Calculated properties

Q: What does r²SCAN give for Ru substituting for Co at the coincidence interface of Si-terminated CoSi2(111) with β-Si3N4(0001) (most stable site, one solute atom per 0.49 nm², matched at 4:1 surface cells, rotated by 0°, Si3N4 strained by -1.2% and -1.2%) (remark: an idealized interface, with no sites tried inside the Si3N4)?
A: The shortest Ru-Si distance from the solute is 2.39 Å, the Bader charge of the Ru solute is -1.10 e and the Voronoi volume of the Ru solute is 14.6 Å³.

Q: What does r²SCAN give for Mo-site Ru at the symmetric tilt grain boundary with (112) boundary plane and [1-10] tilt axis in C11b MoSi2 (preferred segregation site, areal solute density 1/0.82 nm⁻²)?
A: The shortest Ru-Si distance from the solute is 2.43 Å, the shortest Ru-Mo distance from the solute is 3.08 Å, the Bader charge of the Ru solute is -0.74 e and the Voronoi volume of the Ru solute is 14.4 Å³.